{"compound": "titanium carbide", "space_group": "Fm-3m, No. 225", "system": "manganese impurity atoms dissolved, rich limits set by the pure elements or spontaneous vacancies, ignoring other compounds", "method": "optB86b-vdW on r2SCAN geometries", "remark": "the same calculation in r2SCAN missed its lab check; this route is in doubt", "Q (V_C mechanism, equilibrium, Ti-rich, from the most stable site) [eV]": 4.17, "equilibrium activation energy Q for diffusion via C vacancies in the C-rich limit, measured from its lowest-energy site [eV]": 6.75}
{"compound": "tantalum carbide", "space_group": "Fm-3m, No. 225", "system": "silicon impurity atoms dissolved, rich limits set by the pure elements or spontaneous vacancies, ignoring other compounds", "method": "r2SCAN", "remark": "this method missed its lab check", "Q (V_C mechanism, equilibrium, Ta-rich, from the most stable site) [eV]": 3.94, "equilibrium activation energy Q for diffusion via C vacancies in the C-rich limit, measured from its lowest-energy site [eV]": 5.83}